Computed values

formula  space group  theory  softest optical mode frequency at q = 0 (negative if unstable) [1/cm]
CoPd3Ni4  I4/mmm  EAM (force field)  104.5
PtAuCuIn  I-4m2  PET-OMat-S (machine-learned potential)  59.45
BaBi<sub>2</sub>F<sub>12</sub>  P-1  SevenNet-l3i5+D3(BJ) (machine-learned potential)  43.20
Mg<sub>3</sub>Y<sub>4</sub>Bi  R-3m  GGA-PBEsol  64.37
Mg<sub>2</sub>Cd<sub>2</sub>STe<sub>3</sub>  Cm  GGA-PBEsol  32.10
Cr<sub>4</sub>Al  I4/m  GGA-PBEsol  231.1
Sr<sub>2</sub>PtZn  P2<sub>1</sub>/m  GGA-PBEsol  45.56
AgInSe<sub>2</sub>  P3m1  PET-OMat-S (machine-learned potential)  32.44
Sc5SnBi4  I4/m  PET-MAD-S 1.6 (machine-learned potential)  19.65
Bi2Sb2S3Se3  Pmc21  SevenNet-0+D3(BJ) (machine-learned potential)  24.92
V<sub>6</sub>Fe<sub>7</sub>  R-3m  SevenNet-0 (machine-learned potential)  78.82
Pt<sub>2</sub>Ni<sub>5</sub>Ga<sub>2</sub>  C2/m  GGA-PBEsol  84.80